DFT (PBEsol) gives MgSrSeTe (space group R3m) a ΔHf of -1.42 eV/atom.